DFT results

Q: What does PBEsol on rescaled r²SCAN geometries give for B trapped at a vacancy of Ti in TiAlN2 in I41/amd (remark: not checked against measurements; the lone vacancy reconstructs, with one Al atom moved from its own site to a site of Ti)?
A: The log10 of the vacancies per host atom needed to trap half of the B (100 °C) is -55.3, the log10 of the vacancies per host atom needed to trap half of the B (400 °C) is -30.7 and the log10 of the vacancies per host atom needed to trap half of the B (800 °C) is -19.3.

Q: What does RPBE on rescaled r²SCAN geometries give for B trapped at a vacancy of N in Ta4N5 in I4/m (the lowest of the inequivalent N sites) (remark: not checked against measurements)?
A: The log10 of the vacancies per host atom needed to trap half of the B (100 °C) is -47.5, the log10 of the vacancies per host atom needed to trap half of the B (400 °C) is -26.3 and the log10 of the vacancies per host atom needed to trap half of the B (800 °C) is -16.5.

Task: estimate the r2SCAN meta-GGA result for boron trapped by the aluminum vacancy in Ta2AlC in #194 (remark: not checked against measurements; the lowest interstitial has a host atom off its site, which may take a high barrier to reach; in the undisturbed crystal it would dissolve less, bind to vacancies more strongly and perhaps move faster).
Answer: log10 of the vacancies per host atom needed to trap half of the B (100 °C) -18.6, log10 of the vacancies per host atom needed to trap half of the B (400 °C) -11.0 and log10 of the vacancies per host atom needed to trap half of the B (800 °C) -7.5